crystal, symmetry, case, functional, result
FeNaSe₂, C2/c, -, r2SCAN+rVV10, volume 23.9 Å³/atom
AlCe₂Co₃, R-3m, -, DFT-r2SCAN, bulk modulus 106 GPa
MnTiTe2, R-3m, -, DFT-r2SCAN, density 6.01 g/cm³; energy above competing phases 145 meV/atom; cohesive energy 3.68 eV/atom
CsCuHfS₃, Pnma, -, DFT-r2SCAN, volume 24.7 Å³/atom
Rb2K2TiSiF12, R-3m, -, G₀W₀@r2SCAN, least direct gap by G0W0 from r2SCAN 9.99 eV; excess of the least direct gap over the band gap by G0W0 from r2SCAN 0.00 eV
Fe₅LaP₃, Cmcm, (001)-oriented surface, DFT-r2SCAN, surface energy 1.58 J/m2
Ag3ScGeO5, Cm, no spin, DFT-r2SCAN, formation energy -1.57 eV/atom
GeTe₄Y₂, P2/c, -, r2SCAN+rVV10, density 5.55 g/cm³; energy above competing phases 74 meV/atom; cohesive energy 4.40 eV/atom